individual Ne atom on a defect-free, free-standing trigonal prismatic (1H) MoSe<sub>2</sub> monolayer, translocation transition state by r²SCAN+rVV10 -> perpendicular distance to the sheet mid-plane 0.78 Å, net Bader charge of neon -0.14 e, nearest-neighbor distance from guest Ne to sheet Mo 2.27 Å, pore widening, taken as the average in-plane shift of the nearest atoms away from the guest 0.23 Å, maximum atomic displacement in the sheet 0.37 Å, distortion energy of the sheet 2.21 eV
amorphous Al<sub>2</sub>O<sub>3</sub> with 7.2 OH per 100 Å² of surface, inhibitor layer of benzenethiol (bound by PhSH + OH* → C6H5S* + H2O), grafting density 0.9 molecules/nm², 1.11 nm² simulation cell by r²SCAN+rVV10 (remark: one patch of a glass that a learned potential made; the slab has a lower form) -> mean d(S-Al) of the bonds to the surface 2.38 Å, mean Bader charge of the largest adsorbed fragment of a molecule -0.75 e, dipole moment change per cell with respect to the uninhibited surface (positive end outward = positive) -0.19 e Å
Ba<sub>3</sub>Ga<sub>2</sub>Al<sub>3</sub> [No. 194], r2SCAN-relaxed structure by r²SCAN with spin–orbit coupling + Boltzmann transport with a constant relaxation time (remark: the same calculation in r2SCAN missed its lab check on Hall coefficients for a constant mean free path; a component's sign depends on the scattering that is assumed) -> low-field ordinary Hall constant at 295 K for a field applied along the a direction (positive if hole-like) 5.91 ×10⁻¹⁰ m³/C, R<sub>H</sub> (ordinary, B → 0, B ∥ c, T = 295 K, negative if electron-like) -6.82 ×10⁻¹⁰ m³/C, orientationally averaged weak-field ordinary Hall coefficient at 295 K 1.67 ×10⁻¹⁰ m³/C
isolated slab with 6 metal-atom layers built from bulk P42/nmc ZrO<sub>2</sub> in the (110) orientation, hkl in the 3.6 × 3.6 × 5.2 Å cell setting, 4 H<sub>2</sub>O/26 Å² adsorbed on each face by HSE06 on r²SCAN+rVV10 geometries (remark: this method missed its lab check; some molecules are loosely bound and turn easily; sensitive to the arrangement of H; the k-mesh can miss a band edge) -> ionization energy from the bulk VBM averaged over both surfaces 7.46 eV
bare Ru(0001), surface Ru atom (bonded to 9 Ru, and to O of the adsorbate; level with the adsorbate-free surface's top heavy atom) beside intact adsorbed butanal, coverage 0.99 per nm² by r²SCAN on r²SCAN+rVV10 geometries -> ground-state Bader charge of Ru 0.16 e, Bader charge of Ru with the core hole (hole charge included) -0.13 e
low quartz (SiO<sub>2</sub>), defect pair of a vacancy on the Si sublattice and a C atom occupying a Si lattice site, charge -3, spin 1/2, about C1 symmetry, nucleus: O with 2 Si at 1.60 to 1.62 Å, part of the defect, 3.67 Å from the atom with the most spin by HSE06 (remark: HSE06, which gave the structure, may spread the hole too far) -> ¹⁷O A-tensor eigenvalue of smallest magnitude 0.21 MHz, ¹⁷O principal hyperfine coupling constant (middle by magnitude) -0.25 MHz, largest-magnitude principal value of the ¹⁷O hyperfine tensor 0.27 MHz, core-polarization contribution to the ¹⁷O isotropic hyperfine coupling constant -0.02 MHz
gas-phase reaction GeH3(NHtBu) → GeH3(NH2) + Me2C=CH2 by transition-state theory on PBE0-D3(BJ) (remark: not checked against measurements) -> log10[k∞(200 °C)/s⁻¹] -16.9, log10[k∞(300 °C)/s⁻¹] -11.6, log10[k∞(400 °C)/s⁻¹] -7.8
surface dissociation step HCHO* + * → CH<sub>2</sub>* + O* on Al/Rh-terminated RhAl(110) by rev-vdW-DF2 (remark: not checked against measurements) -> reaction energy relative to isolated adsorbed species, without coadsorbate interactions -0.38 eV
defect complex of an oxygen vacancy and an added fluorine atom near the a-HfO<sub>2</sub>/a-In<sub>2</sub>O<sub>3</sub> heterointerface, 6.5 angstroms inside the In<sub>2</sub>O<sub>3</sub> (amorphous) from interface 1 by HISS (remark: one site in one model; a lower structure may be missing; not checked against measurements) -> reaction energy of passivation with F<sub>2</sub> as the atomic reservoir, E<sub>F</sub> at midgap of amorphous In<sub>2</sub>O<sub>3</sub> (negative if exothermic) -3.58 eV, reaction energy of passivation by HF with release of 1/2 H<sub>2</sub>, Fermi level at midgap of amorphous In<sub>2</sub>O<sub>3</sub> (negative = exothermic) -0.54 eV
atomic Cl adsorbed on fluorinated monoclinic HfO2(001), with 7.6 bridging F per nm², coverage of 0.95 nm⁻² by r²SCAN+rVV10 (remark: one of several forms of this termination; the surface is metastable, as it has a lower form) -> shortest bond from adsorbate Cl to surface Hf 2.54 Å
H<sub>2</sub>O + GeH<sub>2</sub>(SiH<sub>3</sub>)<sub>2</sub> → GeH<sub>2</sub>(OH)(SiH<sub>3</sub>) + SiH<sub>4</sub> (in water), 1 M undissociated species in pure water, implicit solvent only by DLPNO-CCSD(T)/CBS//B3LYP-D4 plus ωB97M-V/SMD solvation (remark: checked against only a few measurements) -> Gibbs free energy change for the reaction at 25 °C 4.0 kJ/mol
amorphous In-Ga-Zn oxide (In:Ga:Zn = 5:1:6), O atom (of a hydroxyl; neighbours In at 2.14 Å (which has 5 O), In at 2.20 Å (6 O), Zn at 2.47 Å (5 O); H at 0.994 Å; 0.99 Å from the defect) at interstitial H (charge +1; as a hydroxyl; nearest metals In at 2.5 Å, In at 2.7 Å, In at 2.7 Å, Zn at 2.8 Å and Zn at 3.0 Å), 1 eV broadening, energy scale calibrated to ZnO's measured peak by r²SCAN with a full core hole (remark: not checked against measurements; a learned potential made the glass) -> O K-edge σ<sub>abs</sub> at peak 1 of 3 0.89 Mb, peak absorption cross section at the oxygen K edge (2nd peak out of 3) 1.08 Mb, σ<sub>abs</sub> at the 3rd of 3 O K-edge peaks 1.27 Mb